DFT (PBEsol) gives ordered Sc0.5Ga0.25Al0.25N [I-4] (-3% [110] uniaxial strain) an energy relative to the unstrained cell of 4.894 meV/atom and a uniaxial stress, positive in tension of -4.321 GPa.
PET-MAD-S 1.6 (machine-learned potential) gives CuAsN2 [Fdd2] (I-4 ordered phase) a volume of 11.0 Å³/atom.
rSCAN gives Ti6Ga2N [Fm-3m] a density of states within about 0.2 eV of the Fermi level of 1.259 states/eV per atom.
PET-OMAD-S (machine-learned potential) gives TaTcIrAl [P4_2/mmc] (remark: without LO-TO splitting) a highest zone-center phonon frequency of 342 cm-1.
DFT (PBEsol) predicts that ordered Mg0.75Zn0.25O [Pmmm] ((100) biaxial strain, ε∥ = +2%, ε⊥ = 0) has a lowest optical phonon at the zone centre (negative if imaginary) of 137.7 cm⁻¹, a mean electronic relative permittivity of 3.706 and a long-wavelength refractive index (mean over directions) of 1.925.
HSEsol+SOC gives Sc4Ag2NiAl [R-3m] a volume of 18.4 Å³/atom.
SevenNet-l3i5 (machine-learned potential) predicts that Cd3In [Pm-3m] ((001) biaxial strain, ε∥ = +2.4%, ε⊥ = 0) has an energy relative to the unstrained cell of 5.534 meV/atom and a mean in-plane stress, positive in tension of 1.421 GPa.
EAM (force field) predicts that Zr5Al3 [I4/mcm] (-1.5% [001] uniaxial strain) has a volume of 21.4 Å³/atom.
PET-OMat-S+D3(BJ) (machine-learned potential) predicts that C6H6N2O2Te [P-1] (at 2 GPa) has a volume of 9.9 Å³/atom.
r2SCAN+rVV10 gives Ni2InSn3 [P42/mcm] a volume of 19.5 Å³/atom.
DFT (PBEsol) gives Ti4SnC2Se [P-6m2] a formation energy of -0.99 eV/atom.
MACE-MPA-0 (machine-learned potential) gives ScMnRuGe2 [I-4m2] a shear modulus (Hill average) of 43.80 GPa, a Young's modulus (Hill average) of 117.5 GPa, an elastic constant C11 of 150.7 GPa, an elastic constant C12 of 117.6 GPa, an elastic constant C13 of 93.26 GPa and an elastic constant C33 of 207.6 GPa.